Compound; Symmetry; Method; Result
O′3-type Na3Co2SbO6; -; r2SCAN+U; "band gap pressure coefficient 21.4 meV/GPa; calculated volume deformation potential of the band gap aV -2.37 eV; calculated dE_g^dir/d ln V -2.11 eV; fractional change in magnetic moment per fractional change in volume 0.00; bulk modulus under hydrostatic loading 111 GPa"
AgBiPdS3; P212121; HSE06; calculated VBM–CBM gap 1.50 eV
CrTi2Te6; C2/m; r2SCAN+rVV10; magnetization M 0.00 Bohr magnetons per atom
NaInSe2; R-3m; r2SCAN shifted to the HSE06 gap; "real part of the refractive index at 589 nm with the electric field perpendicular to c 2.88; refractive index along the c axis at 589 nm 2.68"
NiAl2; I4/mcm; r²SCAN; average volume per atom 13.6 Å^3/atom
Rh4GeSb3; Pm; r²SCAN; "ε1 at 633 nm 9.8; absorptive part ε2 of the complex permittivity for 633 nm light 24"
Ra2Mn2OSe2F2; I4/mmm; r2SCAN shifted to the HSE06 gap; "real part of the refractive index at 589 nm with the electric field perpendicular to c 2.29; refractive index along the c axis at 589 nm 2.18"
Zr4ZnC2; Cmcm; r²SCAN; "mean Bader charge on zirconium atoms 1.52 e; mean Bader charge on zinc atoms -1.68 e; mean Bader charge on carbon atoms -2.19 e"